Calculated properties

Compound & Symmetry & Functional & Mean electron effective mass [m_e] \\
\hline
AgSeS$_{2}$O$_{8}$ & C2/m, No. 12 & r2SCAN+rVV10 & 7.60 \\
K$_{4}$CdPu$_{3}$O$_{12}$ & Im-3m, No. 229 & r2SCAN meta-GGA & 3.70 \\
C16H12FNO3 & P-1 & r2SCAN+rVV10 & 6.80 \\
Tl$_{3}$Ge$_{2}$Cl$_{7}$ & I4/mmm, No. 139 & r2SCAN+rVV10 & 0.29 \\